Calculated properties

* OsSe2Cl12 [Fdd2, orthorhombic]: r²SCAN+rVV10 Vzz at the Os nucleus 32.5 ×10²¹ V/m², EFG asymmetry parameter η at the Os site 0.62, size of the Os NMR quadrupolar coupling CQ 677 MHz, highest ν_NQR(Os) 360 MHz
* TiTa2Ir [P42/mmc, tetragonal], Ir-193 Moessbauer spectrometry: r²SCAN Mössbauer quadrupole splitting of iridium -1.27 mm/s, Vzz at the Ir nucleus -7.51 ×10²¹ V/m², EFG asymmetry parameter η at the Ir site 0.79
* Cu2CdSiTeS3 [Cm]: r²SCAN rms displacement of Si along the a axis at 298 K 0.087 angstrom, RMS atomic displacement (Si, b axis, 298 K) 0.090 angstrom, rms thermal displacement of Si atoms parallel to c at 298 K 0.087 angstrom, rms displacement of Te along the a axis at 298 K 0.096 angstrom, RMS atomic displacement (Te, b axis, 298 K) 0.102 angstrom, rms thermal displacement of Te atoms parallel to c at 298 K 0.108 angstrom
* CoZr6Cl15 [Im-3m, cubic], 600 K: r²SCAN median mean free path Λ of thermal energy carriers 21 nm, thermal-conductivity-weighted median phonon group velocity 2.1 km s⁻¹, thermal-conductivity-weighted median phonon lifetime 8.6 ps
* Ba6Hf5S16 [I4/mmm, tetragonal]: r²SCAN + SOC (remark: The undoped crystal's own electrons and holes change the coefficient by 10 μV/K or more up to 10¹⁹ per cm³ at 900 K, and the second set's often at heavier doping and lower temperature too. Those values, of which some even have their sign reversed, hang on the gap, and on giving electrons and holes the same relaxation time. r2SCAN usually makes a gap too narrow. HSE06 gives these bands a gap of 1.32 eV) Seebeck coefficient Sc of the undoped material at 600 K 632 uV/K
* FeB4 [Pnnm, orthorhombic]: r²SCAN Curie transition temperature 18 K, T_ord (mean field) 19 K, Curie-Weiss temperature θCW 19 K, magnon bandwidth W 80 meV
* MgPdTeO6 [P-31c]: r²SCAN + SOC number density of carriers of each sign without doping at 900 K 5.6e+15 cm^-3
* Fe14ZnSi [P4/mmm, tetragonal]: r²SCAN + SOC MCA constant 0.35 MJ/m³, magnetic anisotropy energy (MAE) 0.030 meV per magnetic atom, anisotropy field 0.40 T, magnetic hardness parameter 0.30, theoretical limit of the magnetic energy product (BH)_max 580 kJ/m³